compound & symmetry & functional & E_form [eV/atom] \\
\hline
CdCuO2 & P4/mmm, no. 123 & rev-vdW-DF2 & -0.84 \\